Calculated properties

rVV10 predicts that triclinic GePSe in P-1 has a highest Γ-point phonon frequency of the simulation cell of 391.6 cm⁻¹.
r2SCAN predicts that BaPbS2 in Pm has an average electron effective mass of 0.33 m₀.